{"formula": "gaseous WCl5(NEtMe)", "case": "name: pentachloro(ethylmethylamido)tungsten", "xc": "ωB97M-V without VV10//ωB97X-D3(BJ)", "remark": "not checked against measurements", "α_iso (static, electronic) [Å3]": 26.3}
{"formula": "gaseous CdMe2", "case": "name: dimethylcadmium", "xc": "ωB97M-V without VV10//ωB97X-D3(BJ)", "remark": "not checked against measurements", "α_iso (static, electronic) [Å3]": 9.00}
{"formula": "gaseous Si(NHMe)", "case": "name: (methylamido)silicon", "xc": "ωB97M-V without VV10//ωB97X-D3(BJ)", "remark": "not checked against measurements", "α_iso (static, electronic) [Å3]": 9.22}
{"formula": "gaseous LaH", "case": "name: lanthanum monohydride", "xc": "ωB97M-V without VV10//ωB97X-D3(BJ)", "remark": "not checked against measurements; spin-contaminated", "α_iso (static, electronic) [Å3]": 26.4}
{"formula": "gaseous Hf(NMe2)2(OiPr)", "case": "name: bis(dimethylamido)(isopropoxo)hafnium", "xc": "ωB97M-V without VV10//ωB97X-D3(BJ)", "remark": "not checked against measurements", "α_iso (static, electronic) [Å3]": 25.0}
{"formula": "gaseous RhMe(CO)4", "case": "name: tetracarbonyl(methyl)rhodium", "xc": "ωB97M-V without VV10//ωB97X-D3(BJ)", "remark": "not checked against measurements", "α_iso (static, electronic) [Å3]": 16.3}
{"formula": "gaseous NbMe3", "case": "name: trimethylniobium", "xc": "ωB97M-V without VV10//ωB97X-D3(BJ)", "remark": "not checked against measurements", "α_iso (static, electronic) [Å3]": 14.1}
{"formula": "gaseous CoF(NH2)", "case": "name: amidofluorocobalt", "xc": "ωB97M-V without VV10//ωB97X-D3(BJ)", "remark": "not checked against measurements", "α_iso (static, electronic) [Å3]": 5.84}
{"formula": "gaseous IF6", "case": "name: iodine hexafluoride", "xc": "ωB97M-V without VV10//ωB97X-D3(BJ)", "remark": "not checked against measurements", "α_iso (static, electronic) [Å3]": 7.36}
{"formula": "gaseous Al(O)H", "case": "name: hydridooxoaluminium", "xc": "ωB97M-V without VV10//ωB97X-D3(BJ)", "remark": "not checked against measurements", "α_iso (static, electronic) [Å3]": 4.92}
{"formula": "gaseous BMe(OMe)", "case": "name: methoxo(methyl)boron", "xc": "ωB97M-V without VV10//ωB97X-D3(BJ)", "remark": "not checked against measurements", "α_iso (static, electronic) [Å3]": 7.76}
{"formula": "gaseous RhCl2Br", "case": "name: bromodichlororhodium", "xc": "ωB97M-V without VV10//ωB97X-D3(BJ)", "remark": "not checked against measurements; a ground state's spin is unsure", "α_iso (static, electronic) [Å3]": 13.6}
{"formula": "gaseous Ge(hmds)", "case": "name: (bis(trimethylsilyl)amido)germanium", "xc": "ωB97M-V without VV10//ωB97X-D3(BJ)", "remark": "not checked against measurements", "α_iso (static, electronic) [Å3]": 24.6}
{"formula": "gaseous Ni(MeCp)F", "case": "name: fluoro(methylcyclopentadienyl)nickel", "xc": "ωB97M-V without VV10//ωB97X-D3(BJ)", "remark": "not checked against measurements", "α_iso (static, electronic) [Å3]": 12.9}
{"formula": "gaseous HfCl3I", "case": "name: trichloroiodohafnium", "xc": "ωB97M-V without VV10//ωB97X-D3(BJ)", "remark": "not checked against measurements", "α_iso (static, electronic) [Å3]": 17.0}
{"formula": "gaseous Ta(NtBu)H2", "case": "name: (tert-butylimido)dihydridotantalum", "xc": "ωB97M-V without VV10//ωB97X-D3(BJ)", "remark": "not checked against measurements", "α_iso (static, electronic) [Å3]": 16.9}
{"formula": "gaseous SiH2(iPr)", "case": "name: dihydrido(isopropyl)silicon", "xc": "ωB97M-V without VV10//ωB97X-D3(BJ)", "remark": "not checked against measurements", "α_iso (static, electronic) [Å3]": 10.7}
{"formula": "gaseous SiH2(tBu)", "case": "name: (tert-butyl)dihydridosilicon", "xc": "ωB97M-V without VV10//ωB97X-D3(BJ)", "remark": "not checked against measurements", "α_iso (static, electronic) [Å3]": 12.5}
{"formula": "gaseous MoO2(OMe)2", "case": "name: dimethoxodioxomolybdenum", "xc": "ωB97M-V without VV10//ωB97X-D3(BJ)", "remark": "not checked against measurements", "α_iso (static, electronic) [Å3]": 11.9}
{"formula": "gaseous TeOBr2", "case": "name: dibromooxotellurium", "xc": "ωB97M-V without VV10//ωB97X-D3(BJ)", "remark": "not checked against measurements", "α_iso (static, electronic) [Å3]": 13.1}
{"formula": "gaseous PdCl", "case": "name: palladium monochloride", "xc": "ωB97M-V without VV10//ωB97X-D3(BJ)", "remark": "not checked against measurements", "α_iso (static, electronic) [Å3]": 6.22}
{"formula": "gaseous SnH3(iPr)", "case": "name: trihydrido(isopropyl)tin", "xc": "ωB97M-V without VV10//ωB97X-D3(BJ)", "remark": "not checked against measurements", "α_iso (static, electronic) [Å3]": 12.1}
{"formula": "gaseous Ni(CO)4", "case": "name: tetracarbonylnickel", "xc": "ωB97M-V without VV10//ωB97X-D3(BJ)", "remark": "not checked against measurements", "α_iso (static, electronic) [Å3]": 12.9}
{"formula": "gaseous IrI(CO)2", "case": "name: dicarbonyliodoiridium", "xc": "ωB97M-V without VV10//ωB97X-D3(BJ)", "remark": "not checked against measurements", "α_iso (static, electronic) [Å3]": 15.6}
{"formula": "gaseous SiF2(OMe)", "case": "name: difluoro(methoxo)silicon", "xc": "ωB97M-V without VV10//ωB97X-D3(BJ)", "remark": "not checked against measurements", "α_iso (static, electronic) [Å3]": 6.56}
{"formula": "gaseous Ir(allyl)(CO)2", "case": "name: (allyl)dicarbonyliridium", "xc": "ωB97M-V without VV10//ωB97X-D3(BJ)", "remark": "not checked against measurements", "α_iso (static, electronic) [Å3]": 15.4}
{"formula": "gaseous ReOF3", "case": "name: trifluorooxorhenium", "xc": "ωB97M-V without VV10//ωB97X-D3(BJ)", "remark": "not checked against measurements", "α_iso (static, electronic) [Å3]": 6.11}
{"formula": "gaseous AsH2(CF3)", "case": "name: (trifluoromethyl)arsine", "xc": "ωB97M-V without VV10//ωB97X-D3(BJ)", "remark": "not checked against measurements", "α_iso (static, electronic) [Å3]": 7.19}
{"formula": "gaseous AlH(OSiH3)", "case": "name: hydrido(siloxo)aluminium", "xc": "ωB97M-V without VV10//ωB97X-D3(BJ)", "remark": "not checked against measurements", "α_iso (static, electronic) [Å3]": 10.1}
{"formula": "gaseous ZnMeF", "case": "name: fluoro(methyl)zinc", "xc": "ωB97M-V without VV10//ωB97X-D3(BJ)", "remark": "not checked against measurements", "α_iso (static, electronic) [Å3]": 5.45}
{"formula": "gaseous SF5Cl", "case": "name: chloropentafluorosulfur", "xc": "ωB97M-V without VV10//ωB97X-D3(BJ)", "remark": "not checked against measurements", "α_iso (static, electronic) [Å3]": 6.57}
{"formula": "gaseous Cu(OtBu)", "case": "name: (tert-butoxo)copper", "xc": "ωB97M-V without VV10//ωB97X-D3(BJ)", "remark": "not checked against measurements", "α_iso (static, electronic) [Å3]": 12.2}